DFT (r2SCAN) gives SrTlO$_6$Cl [P312] a C$_{44}$ of 33.19 GPa, a Voigt-Reuss-Hill Poisson ratio ν$_{VRH}$ of 0.333, a longitudinal wave speed c$_L$ in a polycrystal of 4.866 km/s, a S-wave velocity of the polycrystalline material of 2.436 km/s and a Debye temperature from elastic constants of 339.2 K.

DFT-PBEsol gives Ag$_2$ZnF$_4$ [I4/mmm] an electron band mass of 0.38 m₀.